| crystal | method | remark | activation energy including any defect formation [eV] |
|---|---|---|---|
| P diffusion in Rh (bulk) | r2SCAN | this method missed its lab check | 2.08 |